Calculated properties

Within PBEsol on rescaled r2SCAN geometries, an unsupported 1.3-nm-thick nanosheet with (0001) faces, made of NTa (P-6m2, no. 187) (9 atomic layers thick, Ta-terminated top and bottom, top side covered with 6.7 ordered F adatoms per nm²) (remark: this method missed its lab check on elements' work functions) is found to have a work function Φ averaged over both faces of 4.79 eV.
an otherwise bare NiSi(010) slab (Pnma, with b the smallest lattice parameter) carrying 14.2 S adatoms per nm² (1.13 nm^2 surface supercell) was studied in rev-vdW-DF2//r2SCAN+rVV10 (remark: a rebuilt layer, which a real surface needn't reach; the starting surface has a lower form), where its φ equals 4.64 eV and its modification-induced work function change, ΔΦ equals -0.23 eV.
A free-standing [0001] nanowire (d = 0.97 nm) of Al3Pd2 (P-3m1, no. 164) (modeled as a periodic Al14Pd10 cell of 24 atoms) was studied in RPBE on rescaled r2SCAN geometries (remark: this method missed its lab check on elements' work functions), where its electron work function equals 4.34 eV.
A free-standing 2.97 nm thick (111) film of TaC (Fm-3m) (23 atomic layers, both faces Ta-terminated) was studied in r2SCAN (remark: this method missed its lab check on elements' work functions), where its electron work function equals 4.84 eV.
Within PBEsol on rescaled r2SCAN geometries, a free-standing 0.21 nm thick (110) film of OsAl (Pm-3m) (1 atomic layer) (remark: this method missed its lab check on elements' work functions; the relaxation wasn't fully converged) is found to have an electron work function of 5.07 eV.
An unsupported 1.3-nm-thick nanosheet with (110) faces, made of Al3Sc (Pm-3m, no. 221) (9 atomic layers thick, Al-terminated top and bottom, top side covered with 4.2 ordered N adatoms per nm²) was studied in r2SCAN (remark: this method missed its lab check on elements' work functions), where its work function Φ averaged over both faces equals 4.20 eV.
A free-standing [100] nanowire (d = 2.33 nm) of AlNi (Pm-3m, no. 221) (modeled as a periodic Al52Ni52 cell of 104 atoms) was studied in PBEsol on rescaled r2SCAN geometries (remark: this method missed its lab check on elements' work functions), where its electron work function equals 4.46 eV.
F-covered Rh(100) at a coverage of 20.9 F atoms/nm², starting from the clean surface (1.15 nm^2 surface supercell) was studied in rev-vdW-DF2//r2SCAN+rVV10 (remark: a rebuilt layer, which a real surface needn't reach; its electronic state is in doubt; r2SCAN+rVV10 missed its lab check on level shifts; r2SCAN+rVV10's magnetism here may be an artefact), where its φ equals 8.41 eV and its modification-induced work function change, ΔΦ equals 3.03 eV.
Within r2SCAN+rVV10, O-covered Ta(110) at a coverage of 6.5 O atoms/nm², starting from the clean surface (0.92 nm^2 surface supercell) (remark: this method missed its lab check on level shifts) is found to have a φ of 4.47 eV and a modification-induced work function change, ΔΦ of -0.47 eV.
A free-standing [110] nanowire (d = 1.14 nm) of AlTi (P4/mmm, no. 123) (indices of the four-atom cell, 18 atoms per repeat, Al9Ti9) was studied in PBEsol on rescaled r2SCAN geometries (remark: this method missed its lab check on elements' work functions), where its electron work function equals 4.09 eV.
initially clean ZrN(100) with 4.8 nm⁻² of N replaced, each by 3 Cl (0.84 nm^2 surface supercell) was studied in rev-vdW-DF2//r2SCAN+rVV10 (remark: a rebuilt layer, which a real surface needn't reach), where its φ equals 4.96 eV and its modification-induced work function change, ΔΦ equals 2.24 eV.
Within RPBE//r2SCAN+rVV10, 16.4 Cl atoms nm⁻² on initially bare CoSi2(111) ending in a Si-Co-Si trilayer (1.10 nm^2 surface supercell) (remark: a rebuilt layer, which a real surface needn't reach; r2SCAN+rVV10's magnetism here may be an artefact) is found to have a φ of 5.61 eV and a modification-induced work function change, ΔΦ of 0.56 eV.
Within RPBE on rescaled r2SCAN geometries, an unsupported 5.12-nm-thick nanosheet with (111) faces, made of Ir (Fm-3m, no. 225) (thickness of 23 atomic planes) (remark: this method missed its lab check on elements' work functions) is found to have an electron work function of 5.34 eV.
Within RPBE on rescaled r2SCAN geometries, an unsupported 1.18-nm-thick nanosheet with (111) faces, made of Mo (Im-3m, no. 229) (13 atomic layers thick, top surface covered by an ordered fluorine overlayer at 5.8 atoms nm⁻²) (remark: this method missed its lab check on elements' work functions) is found to have a work function Φ averaged over both faces of 4.15 eV.
A free-standing 0.82 nm thick (11-20) film of Cu2Al3 (P-3m1) (4 atomic layers) was studied in PBEsol on rescaled r2SCAN geometries (remark: this method missed its lab check on elements' work functions), where its electron work function equals 4.56 eV.
Within RPBE on rescaled r2SCAN geometries, a free-standing [110] nanowire (d = 0.92 nm) of AlNb3 (Pm-3n, no. 223) (modeled as a periodic Al7Nb21 cell of 28 atoms) (remark: this method missed its lab check on elements' work functions) is found to have an electron work function of 3.39 eV.
A free-standing [111] nanowire (d = 0.83 nm) of Co (Fm-3m, no. 225) (31-atom repeat unit) was studied in PBEsol (remark: this method missed its lab check on elements' work functions), where its electron work function equals 4.26 eV.
A free-standing [010] nanowire (d = 0.99 nm) of PdSi (Pnma, no. 62) (modeled as a periodic Pd9Si9 cell of 18 atoms) was studied in RPBE on rescaled r2SCAN geometries (remark: this method missed its lab check on elements' work functions), where its electron work function equals 4.45 eV.
Within r2SCAN+rVV10, initially bare NbN(100), after adsorbing 1.3 H per nm² (0.78 nm² cell) is found to have a φ of 3.72 eV and a modification-induced work function change, ΔΦ of 0.54 eV.
An unsupported 2.98-nm-thick nanosheet with (001) faces, made of Si2Ti (Fddd, no. 70) (a < b < c setting, 14 atomic planes, ordered F adatoms on the top face, coverage 5.1 nm⁻²) was studied in RPBE on rescaled r2SCAN geometries (remark: this method missed its lab check on elements' work functions), where its work function Φ averaged over both faces equals 4.56 eV.
an adlayer of dmap on Al/Cu-terminated η2-CuAl(001) (axes b < c < a) (1.23 nm² cell, dmap: 1-dimethylamino-2-propoxide) was studied in rev-vdW-DF2, where its WF at 3.2 per nm² equals 3.25 eV and its layer-averaged Bader charge of the adsorbates at a surface density of 3.2 nm⁻² equals -0.90 e.
Within rev-vdW-DF2, N(CH3)2 adsorbed on Al/Ru-terminated RuAl(110) (cell cross-section 1.01 nm^2) is found to have a WF at 1.0 per nm² of 4.33 eV, a layer-averaged Bader charge of the adsorbates at a surface density of 1.0 nm⁻² of -0.63 e, a WF at 2.0 per nm² of 3.95 eV, a layer-averaged Bader charge of the adsorbates at a surface density of 2.0 nm⁻² of -0.65 e, a WF at 3.0 per nm² of 3.61 eV and a layer-averaged Bader charge of the adsorbates at a surface density of 3.0 nm⁻² of -0.67 e.
A free-standing [100] nanowire (d = 1.15 nm) of OsSi (Pm-3m, no. 221) (modeled as a periodic Os12Si12 cell of 24 atoms) was studied in PBEsol on rescaled r2SCAN geometries (remark: this method missed its lab check on elements' work functions; run without spin, though it may be magnetic), where its electron work function equals 4.87 eV.
Within RPBE on rescaled r2SCAN geometries, a free-standing [110] nanowire (d = 0.64 nm) of AlMo3 (Pm-3n, no. 223) (modeled as a periodic Al4Mo11 cell of 15 atoms) (remark: this method missed its lab check on elements' work functions) is found to have an electron work function of 3.57 eV.
O-covered Nb(110) at a coverage of 4.3 O atoms/nm², starting from the clean surface (0.92 nm^2 surface supercell) was studied in rev-vdW-DF2//r2SCAN+rVV10 (remark: r2SCAN+rVV10 missed its lab check on level shifts), where its φ equals 4.48 eV and its modification-induced work function change, ΔΦ equals -0.24 eV.
An unsupported 0.7-nm-thick nanosheet with (001) faces, made of Pt2Si (I4/mmm, no. 139) (5 atomic layers, symmetric Si termination) was studied in r2SCAN (remark: this method missed its lab check on elements' work functions), where its electron work function equals 5.07 eV.
Within r2SCAN, a free-standing 0.82 nm diameter [10-10] nanowire of NbSi2 (P6222) (30 atoms per repeat, as Nb10Si20) (remark: this method missed its lab check on elements' work functions; magnetic here, unlike the bulk, perhaps spuriously) is found to have an electron work function of 4.17 eV.
Within rev-vdW-DF2, an adlayer of CH3 on Al-terminated Ni2Al3(10-11) (1.21 nm² cell) is found to have a WF at 8.3 per nm² of 4.82 eV, a layer-averaged Bader charge of the adsorbates at a surface density of 8.3 nm⁻² of -0.70 e, a WF at 9.1 per nm² of 4.58 eV, a layer-averaged Bader charge of the adsorbates at a surface density of 9.1 nm⁻² of -0.71 e, a WF at 9.9 per nm² of 4.61 eV and a layer-averaged Bader charge of the adsorbates at a surface density of 9.9 nm⁻² of -0.71 e.
An unsupported 2.27-nm-thick nanosheet with (110) faces, made of RuSi (Pm-3m, no. 221) (thickness of 11 atomic planes) was studied in r2SCAN (remark: this method missed its lab check on elements' work functions), where its electron work function equals 4.98 eV.
Within r2SCAN, an unsupported 0.8-nm-thick nanosheet with (010) faces, made of Ru2Si (Pnma, no. 62) (thickness of 4 atomic planes) (remark: this method missed its lab check on elements' work functions) is found to have an electron work function of 4.79 eV.
A free-standing [110] nanowire (d = 0.61 nm) of Ni (Fm-3m, no. 225) (7-atom repeat unit) was studied in RPBE on rescaled PBEsol geometries (remark: this method missed its lab check on elements' work functions), where its electron work function equals 4.42 eV.
Within RPBE//r2SCAN+rVV10, Cl-covered Ru(10-10) at a coverage of 4.4 Cl atoms/nm², starting from the clean surface (0.92 nm^2 surface supercell) (remark: its electronic state is in doubt; r2SCAN+rVV10 missed its lab check on level shifts; r2SCAN+rVV10's magnetism here may be an artefact) is found to have a φ of 5.22 eV and a modification-induced work function change, ΔΦ of 0.66 eV.